Simulation summary

compound; symmetry; case; functional; remark; calculated band gap [eV]
AsP7Sr5; #8; -; GW (G₀W₀@r2SCAN); -; 2.0
CdS4Se2Zn5; #156; P = 1 GPa; DD-RSH-CAM; -; 3.2
strontium osmium oxide (SrOs2O6); #162; -; optB86b-vdW; doubtful: the gap is so narrow that the bands may be crossed or inverted; 0.0
As6Ga5In3P2; #160; -; GW (G₀W₀@r2SCAN); -; 0.8